Computed values

As measured, CdSe (wurtzite, P63mc) has an electron affinity of 4.95 eV (300 K). With DFT-PBE, we obtain for a (110)-oriented surface of zinc blende cadmium selenide (film 4.4 angstroms in thickness) a CBM depth below vacuum of 3.89 eV.
Calculations on a (112̄0)-oriented surface of ordered In₀.₅Ga₀.₅P₀.₅As₀.₅ in P3m1, #156 (film 6.1 angstroms in thickness) with DFT-PBE yield a CBM depth below vacuum of 4.35 eV.
With PBE0@PBE, we obtain for a (010)-oriented surface of α-lead fluoride in Pnma, #62 (film 7.7 angstroms in thickness) a CBM depth below vacuum of 1.57 eV.
Experiment gives PbSe (Fm-3m) an electron affinity of 4.2 eV. With PW91, we obtain for a (001)-oriented surface of rock salt lead selenide (film 9.2 angstroms in thickness) a CBM depth below vacuum of 3.72 eV.
With DFT-PBEsol, we obtain for a (112̄0)-oriented surface of R8 germanium in R3̄, #148 (slab thickness 7.4 Å, H-passivated) a CBM depth below vacuum of 3.53 eV.
With DFT (LDA), we obtain for a (112̄0)-oriented surface of wurtzite copper(I) chloride in P6₃mc, #186 (film 7.7 angstroms in thickness) a CBM depth below vacuum of 4.05 eV.
With PW91, we obtain for a (001)-oriented surface of B1 calcium sulfide (film 5.6 angstroms in thickness) a CBM depth below vacuum of 2.23 eV.
With DFT-PBE, we obtain for the (11-20) surface of In3NAs2 in P3m1 (4.0 Å film) a CBM depth below vacuum of 3.78 eV.
With DFT (LDA), we obtain for a two-dimensional (2D) nanosheet of ordered W₀.₅Mo₀.₅Se₂ in Pmma, #51 (2 monolayers) a CBM depth below vacuum of 4.18 eV.
Calculations on a slab cut parallel to the (101) plane of GeO₂ (germanium dioxide) (roughly 7 angstroms thick) with hybrid DFT (HSE06) yield a CBM depth below vacuum of 4.50 eV.
Calculations on a (001)-oriented surface of cubic GaV₄S₈ (film 4.9 angstroms in thickness) with DFT (r2SCAN) (remark: doubtful) yield a CBM depth below vacuum of 5.05 eV.
With DFT-PBE, we obtain for a (110)-oriented surface of thortveitite-type indium disilicate (film 15.7 angstroms in thickness) a CBM depth below vacuum of 5.11 eV.
With DFT-PBEsol, we obtain for the (11-20) surface of In2PAs in P3m1 (4.2 Å film) a CBM depth below vacuum of 3.64 eV.
Calculations on a (112̄0)-oriented surface of AlBN₂ in R3m, #160 (film 7.2 angstroms in thickness) with rev-vdW-DF2 yield a CBM depth below vacuum of 3.16 eV.
Measurements on SiO2 (amorphous) find an electron affinity of 0.9 eV (298 K). With DFT (LDA), we obtain for the (001) surface of stishovite (SiO2) in P42/mnm (12.1 Å film) a CBM depth below vacuum of 4.32 eV.
With DFT-PBE, we obtain for a (100)-oriented surface of LaAlO₃ (lanthanum aluminate) in I4/mcm, #140 (film 5.4 angstroms in thickness) a CBM depth below vacuum of 2.09 eV.
Calculations on a two-dimensional (2D) nanosheet of Hf₃SSe₅ in R3, #146 (2 monolayers) with r2SCAN+D3(BJ) yield a CBM depth below vacuum of 5.00 eV.
Calculations on the (11-20) surface of TlGaPAs in P3m1 (8.2 Å film) with DFT-PBEsol yield a CBM depth below vacuum of 4.12 eV.
Experimentally, AlN (phase not stated) has an electron affinity of 1.9 eV (clean surface, approximate). With DFT-PBE, we obtain for a (110)-oriented surface of AlN (aluminum nitride) in F4̄3m, #216 (film 7.7 angstroms in thickness) a CBM depth below vacuum of 3.17 eV.
With PBE+D3(BJ), we obtain for a two-dimensional (2D) nanosheet of PtSnSe₄ in C2/m, #12 (2 monolayers) a CBM depth below vacuum of 4.78 eV.
Calculations on a (112̄0)-oriented surface of ordered MgS₀.₅Se₀.₅ in R3m, #160 (film 6.1 angstroms in thickness) with DFT (LDA) yield a CBM depth below vacuum of 3.45 eV.
In experiments on SnSe2 (P-3m1), the electron affinity is 5.18 eV (n-type). Calculations on a two-dimensional (2D) nanosheet of 1T-tin diselenide (5 monolayers) with hybrid DFT (HSE06) yield a CBM depth below vacuum of 5.21 eV.
Calculations on a (110)-oriented surface of ordered Mg₀.₅Cd₀.₅Se in I4̄2d, #122 (film 12.7 angstroms in thickness) with DFT-PBEsol yield a CBM depth below vacuum of 4.17 eV.
Measurements on Bi2Te3 (R-3m) find an electron affinity of 5.2 eV. With hybrid DFT (HSE06), we obtain for a two-dimensional (2D) nanosheet of Bi₂Te₃ (bismuth telluride) in R3̄m, #166 (3 monolayers) a CBM depth below vacuum of 4.39 eV.